Q: What does GGA-PBE give for TlInN$_2$ (P3m1) (-1% equibiaxial strain in (10$\bar{1}$0))?
A: The strain energy E$_s$ is 1.761 meV per atom and the direction-averaged in-plane stress σ$_{ip}$ (positive for tension) is -1.627 GPa.

Task: estimate the PET-MAD-S 1.6 (machine-learned potential) result for Zr$_4$CN$_3$ (Pm$\bar{3}$m) (+2.4% equibiaxial strain in (001)).
Answer: strain energy E$_s$ 21.93 meV per atom and direction-averaged in-plane stress σ$_{ip}$ (positive for tension) 11.29 GPa

Q: What does PET-OMAD-S+D3(BJ) (machine-learned potential) give for PbSnO$_2$ (P4/nmm) (-0.8% equibiaxial strain in (001))?
A: The strain energy E$_s$ is 1.106 meV per atom and the direction-averaged in-plane stress σ$_{ip}$ (positive for tension) is -1.287 GPa.

Q: What does CHGNet 0.3.0 (machine-learned potential) give for a sheet of MoTe2 (+1% biaxial strain in its plane)?
A: The strain energy E$_s$ is 1.432 meV per atom and the average in-plane stress σ$_{2D}$ (+ tensile, − compressive) is 0.544 N/m.

Q: What does GGA-PBEsol give for Na$_3$Cl$_2$Br (I4/mmm) ((110) biaxial strain, ε$_∥$ = +3%, ε$_⊥$ = 0)?
A: The strain energy E$_s$ is 5.814 meV per atom and the direction-averaged in-plane stress σ$_{ip}$ (positive for tension) is 1.543 GPa.

Task: estimate the SevenNet-l3i5 (machine-learned potential) result for Li$_2$TaNbO$_6$ (R$\bar{3}$) ((0001) biaxial strain, ε$_∥$ = +1.6%, ε$_⊥$ = 0).
Answer: strain energy E$_s$ 5.132 meV per atom and direction-averaged in-plane stress σ$_{ip}$ (positive for tension) 4.473 GPa

Q: What does SevenNet-l3i5 (machine-learned potential) give for Pb$_2$TeSeO$_6$ (Pm) (-3% strain along the [010] axis, no transverse cell relaxation)?
A: The strain energy E$_s$ is 2.835 meV per atom and the σ$_{uniaxial}$ (tensile > 0) is -1.806 GPa.

Task: estimate the MACE-MPA-0 (machine-learned potential) result for CuPt-ordered Ga$_2$AsSb (R3m) (uniaxial strain ε = -3% along [0001]).
Answer: strain energy E$_s$ 7.094 meV per atom and σ$_{uniaxial}$ (tensile > 0) -2.837 GPa

Task: estimate the GGA-PBEsol result for monoclinic HfO$_2$ (P2$_1$/c) (+1% equibiaxial strain in (010)).
Answer: strain energy E$_s$ 1.725 meV per atom and direction-averaged in-plane stress σ$_{ip}$ (positive for tension) 2.727 GPa

Task: estimate the GGA-PBEsol result for SiGe$_5$N$_8$ (Pm) (-0.8% equibiaxial strain in (001)).
Answer: strain energy E$_s$ 2.056 meV per atom and direction-averaged in-plane stress σ$_{ip}$ (positive for tension) -2.962 GPa

Q: What does SevenNet-l3i5 (machine-learned potential) give for MgNiZn (Imma) (uniaxial strain ε = -0.75% along [100])?
A: The strain energy E$_s$ is 0.257 meV per atom and the σ$_{uniaxial}$ (tensile > 0) is -0.756 GPa.

Task: estimate the MACE-MPA-0 (machine-learned potential) result for Fe$_3$CoMn$_3$ (Cm) (-0.5% equibiaxial strain in (100)).
Answer: strain energy E$_s$ 0.359 meV per atom and direction-averaged in-plane stress σ$_{ip}$ (positive for tension) -1.132 GPa

Task: estimate the GGA-PBEsol result for glaserite K$_3$NaS$_2$O$_8$ (+1.2% equibiaxial strain in (10$\bar{1}$0)).
Answer: strain energy E$_s$ 0.552 meV per atom and direction-averaged in-plane stress σ$_{ip}$ (positive for tension) 0.800 GPa

Q: What does MACE-MPA-0+D3(BJ) (machine-learned potential) give for Y2Sc4InN7 (I4mm) (+2.25% shear strain between [100] and [001])?
A: The strain energy E$_s$ is 2.746 meV per atom and the shear stress σ$_s$ is 3.127 GPa.

Q: What does GGA-PBEsol give for Sc$_3$AlN$_4$ (R$\bar{3}$m) (uniaxial strain ε = +1% along [11$\bar{2}$0])?
A: The strain energy E$_s$ is 1.167 meV per atom and the σ$_{uniaxial}$ (tensile > 0) is 3.739 GPa.

Task: estimate the MACE-MPA-0 (machine-learned potential) result for Co$_2$Ni$_3$Si$_{10}$ (R$\bar{3}$m) (+0.8% equibiaxial strain in (0001)).
Answer: strain energy E$_s$ 1.582 meV per atom and direction-averaged in-plane stress σ$_{ip}$ (positive for tension) 2.355 GPa

Q: What does GGA-PBE give for SnGeSeTe (R3m) (+1% biaxial strain in the (11-20) plane)?
A: The strain energy E$_s$ is 1.008 meV per atom and the direction-averaged in-plane stress σ$_{ip}$ (positive for tension) is 0.645 GPa.

Task: estimate the MACE-MPA-0 (machine-learned potential) result for CoNi$_4$Si$_{10}$ (C2/m) (+0.5% equibiaxial strain in (001)).
Answer: strain energy E$_s$ 0.450 meV per atom and direction-averaged in-plane stress σ$_{ip}$ (positive for tension) 1.085 GPa

Task: estimate the SevenNet-l3i5+D3(BJ) (machine-learned potential) result for wurtzite BeO (P6$_3$mc) (+1.2% equibiaxial strain in (0001)).
Answer: strain energy E$_s$ 3.053 meV per atom and direction-averaged in-plane stress σ$_{ip}$ (positive for tension) 5.832 GPa

Task: estimate the MACE-MPA-0 (machine-learned potential) result for FeCoPt (C2/m) ((100) biaxial strain, ε$_∥$ = +3%, ε$_⊥$ = 0).
Answer: strain energy E$_s$ 31.65 meV per atom and direction-averaged in-plane stress σ$_{ip}$ (positive for tension) 11.84 GPa

Task: estimate the MACE-MPA-0 (machine-learned potential) result for ilmenite CoMnO$_3$ (+0.8% equibiaxial strain in (0001)) (remark: not the ground state).
Answer: strain energy E$_s$ 1.234 meV per atom and direction-averaged in-plane stress σ$_{ip}$ (positive for tension) 2.356 GPa

Q: What does PET-MAD-S 1.6 (machine-learned potential) give for Co2Si-type Ni$_2$Ge (+0.5% equibiaxial strain in (100))?
A: The strain energy E$_s$ is 0.409 meV per atom and the direction-averaged in-plane stress σ$_{ip}$ (positive for tension) is 1.171 GPa.

Q: What does Tersoff (force field) give for C$_5$Si (P3m1) ((0001) biaxial strain, ε$_∥$ = +1.5%, ε$_⊥$ = 0) (remark: doubtful: it relaxed to a cell whose proportions differ from the given one's by over 8%)?
A: The strain energy E$_s$ is 59.85 meV per atom and the direction-averaged in-plane stress σ$_{ip}$ (positive for tension) is 53.39 GPa.

Q: What does GGA-PBEsol give for Cd$_2$HgS$_3$ (I$\bar{4}$m2) (-1% equibiaxial strain in (001))?
A: The strain energy E$_s$ is 0.767 meV per atom and the direction-averaged in-plane stress σ$_{ip}$ (positive for tension) is -0.456 GPa.